DFT results

We ran r²SCAN on AgZn₂InS₄ (I4̄2m) and found that its formation energy is -0.76 eV/atom. We ran PBEsol on TiPt₄Zn₂Al (P4/mmm) and found that its formation energy is -0.80 eV/atom. We ran r2SCAN+rVV10 on Be3TeSe2 (Cmc21) and found that its formation energy is -0.75 eV/atom. When Mo₂Tc (P3̄m1) is calculated with r²SCAN, the formation energy is 0.06 eV/atom. We ran r2SCAN+U on Ag2NiTeO5 (C2/m) and found that its formation energy is -0.90 eV/atom. We ran r²SCAN on MgHfH₄ (R3m) and found that its formation energy is -0.41 eV/atom. When IrSbS (Pca2₁) is calculated with r2SCAN+rVV10, the formation energy is -0.60 eV/atom. We ran r2SCAN+rVV10 on Pt₂SiS₆ (Pnnm) and found that its formation energy is -0.29 eV/atom. We ran r²SCAN on LiCaVO₄ (I4̄) and found that its formation energy is -2.84 eV/atom. We ran r2SCAN+rVV10 on WC-type zirconium monosulfide and found that its formation energy is -1.91 eV/atom. We ran r2SCAN+U on CsCuO(O₂) (P2₁/c) and found that its formation energy is -0.83 eV/atom. We ran r²SCAN on ReRu₂Al₃Ge₂ (P4/mmm) and found that its formation energy is -0.47 eV/atom. When ScSnSbO6 (Cmmm) is calculated with r²SCAN, the formation energy is -2.31 eV/atom. When RbNbO₂ (Pma2) is calculated with r2SCAN+rVV10, the formation energy is -2.31 eV/atom. We ran r²SCAN on PrRh₂SbN (Cmcm) and found that its formation energy is -0.77 eV/atom. When GaAlO₃ (Cc) is calculated with r²SCAN, the formation energy is -2.59 eV/atom. We ran HSE06+D3 on NaAlGe3 (Pnma) and found that its formation energy is -0.08 eV/atom. We ran r²SCAN on Cs2AgIn2GaTe6 (C2/c) and found that its formation energy is -0.75 eV/atom. When Mg₁₇Cd₂₂Sb₅N₆ (P4/mmm) is calculated with r²SCAN, the formation energy is -0.39 eV/atom. When SrAlGeO₃(BO₃) (R3̄) is calculated with r²SCAN, the formation energy is -2.73 eV/atom. We ran r²SCAN on K₂Cu₃O₂I (R3̄m) and found that its formation energy is -1.00 eV/atom. We ran r²SCAN on CrMnSi4 (P4/mmm) and found that its formation energy is -0.23 eV/atom. We ran r²SCAN on Fe₇Ga₅Al₁₉ (Pm) and found that its formation energy is -0.17 eV/atom. When ThSnNSeI (P4/nmm) is calculated with HSE06, the formation energy is -1.31 eV/atom.